compound	space group	method	result
La$_3$Ru$_2$Ga$_3$	C2/m	r²SCAN	hyperbolic spectral bandwidth Δ(ħω) 0.00 eV; mean imaginary part of the interband dielectric function from 800 to 2500 nm 39
TaBS	R$\bar{3}$m	r2SCAN+rVV10	mean Bader basin volume V$_{Bader}$ of Ta 11.5 Å^3; mean Bader basin volume V$_{Bader}$ of B 8.6 Å^3; mean Bader basin volume V$_{Bader}$ of S 21.9 Å^3